First-principles data

elementary step cyclo[CH(O)CHCH<sub>2</sub>CH<sub>2</sub>CHCH]* → cyclo[CH(O)CHCHCH<sub>2</sub>CHCH]* + H* on the Rh(100) surface / rev-vdW-DF2 (remark: not checked against measurements) / reaction energy E<sub>rxn</sub>, non-interacting separate adsorbates: -0.50 eV
a-Ga<sub>2</sub>O<sub>3</sub>, reaction Ga-O + HCl → Ga-Cl + H-O of one molecule with one Ga-O bond, lowest found in a search over such bonds / r2SCAN on r2SCAN+rVV10 geometries (remark: the same calculation in r2SCAN+rVV10 missed its lab check on reaction energies; a learned potential made the glass; the search is unsure in glasses with a metal; the attacked bond doesn't fully break) / reaction energy relative to the gas-phase molecule and the pristine glass (negative = exothermic): -1.30 eV
amorphous SnO2, reaction Sn-O + HCl → Sn-Cl + H-O of one molecule with one Sn-O bond, at one 2.05 Å bond picked as typical, with the attacked Sn bonded to 6 O, and the leaving O to 3 Sn at angles of 102° and 130° to the bond / PBE0-D3(BJ) on r2SCAN+rVV10 geometries (remark: the same calculation in r2SCAN+rVV10 missed its lab check on reaction energies; a learned potential made the glass; other bonds change too; the search is unsure in glasses with a metal; the molecule falls apart with no barrier; includes a lasting rearrangement of the glass) / reaction energy relative to the gas-phase molecule and the pristine glass (negative = exothermic): 1.70 eV
*NH<sub>3</sub> → *NH<sub>2</sub> + *H on Mo(110) predosed with iodine to 6.2 atoms nm⁻², 1.12 nm² cell / optB88-vdW//rev-vdW-DF2 (remark: not checked against measurements) / reaction energy E<sub>rxn</sub>, non-interacting separate adsorbates: -0.53 eV
a-ZnSnO<sub>3</sub>, reaction Zn-O + H2 → Zn-H + H-O of one molecule with one Zn-O bond, at one 2.06 Å bond picked as typical, with the attacked Zn bonded to 5 O, and the leaving O to 2 Sn and 2 Zn at angles of 104°, 109° and 110° to the bond / rev-vdW-DF2 on r2SCAN+rVV10 geometries (remark: the same calculation in r2SCAN+rVV10 missed its lab check on reaction energies; a learned potential made the glass; the search is unsure in glasses with a metal; reducing the cations instead may be far more favourable; the attacked bond doesn't fully break) / reaction energy relative to the gas-phase molecule and the pristine glass (negative = exothermic): 1.13 eV
H-terminated Si(110) (one H per surface Si atom), etch step (*Si)(*SiH)2SiBr + Br2(g) → (*Si)(*SiH)SiBr2 + *SiHBr (Br2 breaking the Si-Si chain bond), 1.25 nm² cell / rev-vdW-DF2//r2SCAN+rVV10 (remark: not checked against measurements; a ligand bridges two atoms, which the equation doesn't show; other bonds change too) / reaction energy ΔE<sub>r</sub> (product relative to isolated reactants): 0.31 eV
a-Si:H with 10 at.% H (H<sub>12</sub>Si<sub>108</sub> model), reaction Si-H + H2S → Si-SH + H2 of one molecule with one Si-H bond, at one 1.5 Å bond picked as typical, with the attacked Si bonded to 1 H and 3 Si, and the leaving H to 1 Si / r2SCAN+rVV10 (remark: this method missed its lab check on reaction energies; a learned potential made the glass; some cells of the glass have a lower form) / reaction energy E<sub>rxn</sub> (w.r.t. the isolated molecule and bare glass, by-product outgassed, negative if downhill): -0.17 eV
amorphous Si2N2O with 1.7 NH2, 3.4 OH and 3.4 NH per nm², etch step (*N)(*O)2Si(NH2) + HF(g) + NH3(g) → (*N)(*O)SiF(NH2) + *OH + NH3(g) (HF breaking the Si-O back bond, with NH3 as the proton's relay), at the Si that starts bonded to O at 1.63, O at 1.64, N at 1.71 and N at 1.72 Å, whose 1.63 Å bond breaks, 1.18 nm² cell / rev-vdW-DF2//r2SCAN+rVV10 (remark: not checked against measurements; one patch of a glass that a learned potential made; one site of one small amorphous model; the surface is metastable, as it has a lower form) / ΔE<sub>rxn</sub> (separated reactants → separated products, best site found): -0.49 eV
the reaction NiCl2* + Si* → NiCl* + SiCl* on Ni(111) / r2SCAN+rVV10//rev-vdW-DF2 (remark: this method puts whole depositions too far uphill) / reaction energy E<sub>rxn</sub>, non-interacting separate adsorbates: 0.22 eV
hydroxyl-terminated hexagonal La<sub>2</sub>O<sub>3</sub>(0001) with a surface OH density of 10.0 nm⁻², reaction OH* + AcOH → OAc* + H2O (surface group's replacement), 1.20 nm² cell / RPBE//r2SCAN+rVV10 (remark: not checked against measurements; the product isn't quite the equation's) / overall reaction energy, from separated reactants to separated products: -0.36 eV / E<sub>rxn</sub> with the gaseous product still adsorbed, relative to the separated reactants: -0.51 eV / desorption energy of the gaseous product: 0.14 eV
adsorbed SiH<sub>2</sub>I<sub>2</sub> → adsorbed SiH<sub>2</sub>I + adsorbed I on Co/Si-terminated CoSi(100) bearing 1.3 iPr-amd ligands per nm², 1.56 nm² cell, iPr-amd: N,N'-diisopropylacetamidinate / optB88-vdW//rev-vdW-DF2 (remark: not checked against measurements) / reaction energy E<sub>rxn</sub>, non-interacting separate adsorbates: -0.93 eV
otherwise Cl-covered Ge(001)-2×1, reaction GeH2(g) → GeH2* (addition to dangling bonds; the Ge atom bridges the two sites) at the two atoms of one dimer (bare Ge and bare Ge), 2.56 nm² cell / rev-vdW-DF2//r2SCAN+rVV10 (remark: not checked against measurements) / ΔE<sub>rxn</sub> from the separated reactants to the product: -2.19 eV
reaction Ni(CH3CH(CH3)NCHCHNC(CH3)CH3)(iPr-dad)* → Ni(iPr-dad)* + CH3CH(CH3)NCHCHNC(CH3)CH3* on Ni/Si-terminated NiSi(010) (axes b < a < c), iPr-dad: 1,4-diisopropyl-1,4-diazabutadiene / optB88-vdW//rev-vdW-DF2 (remark: this method puts whole depositions too far uphill; the surface itself rearranges) / reaction energy E<sub>rxn</sub>, non-interacting separate adsorbates: -1.77 eV
hydroxyl-terminated α-Al<sub>2</sub>O<sub>3</sub>(0001), 15.3 bridging OH per nm², reaction O-H* + O-SiCl3* → (O)2SiCl2* + HCl (later ligand exchange; following O-H* + SiCl4 → O-SiCl3* + HCl; the grafted Si is bonded to one O of the surface), 1.37 nm² cell / HSE06-D3(BJ)//r2SCAN+rVV10 (remark: not checked against measurements) / reaction energy to infinitely separated products (best site among those sampled): 0.50 eV
CH<sub>3</sub>CCHC* → CH<sub>2</sub>CCHC* + H* on θ-CuAl<sub>2</sub>(101) (Al/Cu-terminated) / r2SCAN+rVV10//rev-vdW-DF2 (remark: not checked against measurements) / reaction energy E<sub>rxn</sub>, non-interacting separate adsorbates: 0.53 eV
reaction Al(N(CH3)2)Cl* → AlCl* + N(CH3)2* on Al/Cu-terminated η2-CuAl(001) (axes b < c < a) / r2SCAN+rVV10//rev-vdW-DF2 (remark: this method puts whole depositions too far uphill) / reaction energy E<sub>rxn</sub>, non-interacting separate adsorbates: 0.83 eV
conversion of surface-bound CH<sub>3</sub>OH to surface-bound CH<sub>2</sub>OH and one H adatom on Ru(0001) with acac preadsorbed at an areal density of 2.5 nm⁻², 1.59 nm² cell, acac: acetylacetonate / RPBE//rev-vdW-DF2 (remark: not checked against measurements) / reaction energy E<sub>rxn</sub>, non-interacting separate adsorbates: -0.63 eV
surface reaction Si<sub>2</sub>H<sub>6</sub>* → SiH<sub>3</sub>SiH<sub>2</sub>* + H* over PtSi(011), Si-terminated, axes b < a < c, with a preadsorbed F density of 5.1 per nm², 1.58 nm² cell / RPBE//rev-vdW-DF2 (remark: not checked against measurements; it may split as it lands) / reaction energy E<sub>rxn</sub>, non-interacting separate adsorbates: 0.16 eV
the reaction SiF2CH3* → SiFCH3* + F* on Pt(111) / optB88-vdW//rev-vdW-DF2 (remark: not checked against measurements) / reaction energy E<sub>rxn</sub>, non-interacting separate adsorbates: 1.58 eV
Si<sub>32</sub>P<sub>4</sub>O<sub>74</sub> supercell representing PSG with Si/P = 8, reaction Si-O + H2S → Si-SH + H-O of one molecule with one Si-O bond, at one 1.63 Å bond picked for a low transition state, with the attacked Si bonded to 4 O, and the leaving O to 2 Si at an angle of 127° to the bond / rev-vdW-DF2 on r2SCAN+rVV10 geometries (remark: the same calculation in r2SCAN+rVV10 missed its lab check on reaction energies; the glass is a bond-switching model) / reaction energy relative to the gas-phase molecule and the pristine glass (negative = exothermic): 0.58 eV
reaction TaCp(NH)* → Ta(NH)* + (Cp)* on N-terminated ε-TaN(10-11) / r2SCAN+rVV10//rev-vdW-DF2 (remark: this method puts whole depositions too far uphill) / reaction energy E<sub>rxn</sub>, non-interacting separate adsorbates: 0.78 eV
fluorinated m-HfO<sub>2</sub>(-111) with 18.3 F/nm², ligand transfer F* + SnCl2 → Cl* + SnFCl, which hands Cl to a top Hf atom (originally bonded to 5 F and 3 O), 1.31 nm² cell / rev-vdW-DF2//r2SCAN+rVV10 (remark: not checked against measurements; the product has a lower form; the starting site has a lower form; the surface is metastable, as it has a lower form) / net reaction energy including product desorption, relative to the separated reactants: 2.24 eV
the reaction SiH2Cl2* → SiH2Cl* + Cl* on Si-terminated TaSi2(10-12) precovered with 3.9 N(CH3)2 per nm², 1.53 nm² cell / r2SCAN+rVV10//rev-vdW-DF2 (remark: not checked against measurements; an adsorbed state may be short-lived; it may split as it lands; the layer rearranges into a higher form than its reference, and a lower one may exist) / reaction energy E<sub>rxn</sub>, non-interacting separate adsorbates: -0.51 eV
amorphous SiO<sub>2</sub> with an areal fluorine density of 4.1 atoms/nm², etch step (*O)SiF3 + *Si-F → *O-*Si + SiF4(g) (SiF4 leaving, with a neighbour's F; once the site has reacted with 2 HF), at the Si that starts bonded to F at 1.56, F at 1.57, F at 1.57 and O at 1.60 Å, whose 1.60 Å bond breaks, 1.45 nm² cell / RPBE//r2SCAN+rVV10 (remark: r2SCAN+rVV10 missed its lab check on desorption; one patch of a glass that a learned potential made; one site of one small amorphous model; the surface is metastable, as it has a lower form) / ΔE<sub>rxn</sub> (to separated products): 1.68 eV / desorption energy of the gas-phase product: -0.30 eV
otherwise clean pseudomorphic Si<sub>0.5</sub>Ge<sub>0.5</sub>(001)-2×1 on Si (−2.0% in-plane strain), reaction BCl2* → BCl* + Cl* (decomposition of an adsorbed fragment; the group's Cl moves to a surface Si atom that is two bonds from its site, and its B atom bonds to a surface Ge atom that is two bonds from its site) at the two atoms of one dimer (Si-BCl2 and Si-Cl), 2.36 nm² cell / rev-vdW-DF2//r2SCAN+rVV10 (remark: not checked against measurements; a state with two lone dangling bonds may have a lower, spin-polarized form; one random arrangement of the alloy) / reaction energy: 0.52 eV
the reaction iPr-amd* → CH3CH(CH3)NCCH3* + CH3CH(CH3)N* on Co/Si-terminated CoSi2(110), iPr-amd: N,N'-diisopropylacetamidinate / rev-vdW-DF2 (remark: not checked against measurements) / reaction energy E<sub>rxn</sub>, non-interacting separate adsorbates: -1.03 eV
CH<sub>2</sub>C(O)CC(CH)O(a) → CH<sub>2</sub>C(O)CCO(a) + CH(a) on oxygen-precovered iridium (211) at 3.7 O nm⁻², 1.09 nm² cell / optB88-vdW//rev-vdW-DF2 (remark: not checked against measurements) / reaction energy E<sub>rxn</sub>, non-interacting separate adsorbates: -0.04 eV
clean (111) surface of bixbyite In<sub>2</sub>O<sub>3</sub>, ligand transfer O* + TaF5 → O-TaF4* + F*, which hands F to a top In atom (originally bonded to 5 O), 1.78 nm² cell / HSE06-D3(BJ)//r2SCAN+rVV10 (remark: not checked against measurements; the ligand ends on another atom) / ΔE from the separated reactants to the product: -2.17 eV
reaction Hf(N(CH3)2)3(NH)* + H* → Hf(N(CH3)2)2(NH)* + HN(CH3)2* on Hf/N-terminated HfN(100) / RPBE//rev-vdW-DF2 (remark: this method puts whole depositions too far uphill) / reaction energy E<sub>rxn</sub>, non-interacting separate adsorbates: 1.23 eV
surface decomposition of CH<sub>3</sub>CHCH* to CH<sub>2</sub>CHCH* + H* on the Al termination of NiAl(100) / rev-vdW-DF2 (remark: not checked against measurements) / reaction energy E<sub>rxn</sub>, non-interacting separate adsorbates: -0.44 eV
a-CaMgSi<sub>2</sub>O<sub>6</sub>, reaction Ca-O + H2 → Ca-H + H-O of one molecule with one Ca-O bond, at one 2.47 Å bond picked as typical, with the attacked Ca bonded to 5 O, and the leaving O to 1 Si, 2 Mg and 1 Ca at angles of 92°, 97° and 117° to the bond / r2SCAN on r2SCAN+rVV10 geometries (remark: the same calculation in r2SCAN+rVV10 missed its lab check on reaction energies; a learned potential made the glass; other bonds change too; the search is unsure in glasses with a metal; includes a lasting rearrangement of the glass) / reaction energy relative to the gas-phase molecule and the pristine glass (negative = exothermic): 2.40 eV
the reaction SiH3Cl* → SiH2Cl* + H* on Ru/Si-terminated CsCl-type RuSi(110) precovered with 3.1 PF3 per nm², 0.97 nm² cell / RPBE//rev-vdW-DF2 (remark: not checked against measurements; it may split as it lands) / reaction energy E<sub>rxn</sub>, non-interacting separate adsorbates: -0.12 eV